amorphous InGaZnO4 of low density (5.53 g/cm³), O atom (bonded to 2 In and 1 Ga; 3.81 Å from the defect) at an O vacancy (charge 0; the missing O was bonded to 2 In and 1 Ga; nearest metals Ga at 1.8 Å, In at 1.8 Å, In at 2.7 Å, Ga at 2.9 Å and Zn at 3.3 Å) by LAK on r2SCAN geometries (remark: such values missed their lab check; a learned potential made the glass) → C_Q(¹⁷O) 4.92 MHz
gas-phase dissociation WCp(CO)(NO) → WCp(CO) + NO by ωB97M-V//ωB97X-D3(BJ) (remark: not checked against measurements; far from the other functionals; a ground state's spin is unsure) → ΔE_diss(0 K) 3.59 eV
clean TiN (100) facet, MoO2Cl2 adsorbed on a full inhibitor layer of CF3COOH (bound by CF3COOH → C2O2F3* + ½ H2; 5.6 per nm²), less one molecule per cell,, 1.78 nm² cell by optB88-vdW//r2SCAN+rVV10 (remark: not checked against measurements) → E_ads of the molecule (negative = bound) -1.72 eV
the gas-phase reaction W(NMe2)5 → WH(NMe2)4 + MeN=CH2 by transition-state theory on PBE0-D3(BJ) (remark: not checked against measurements) → log10 of the high-pressure-limit rate constant in s⁻¹ at 200 °C -1.8, log10 of the high-pressure-limit rate constant in s⁻¹ at 300 °C 0.9, log10 of the high-pressure-limit rate constant in s⁻¹ at 400 °C 2.8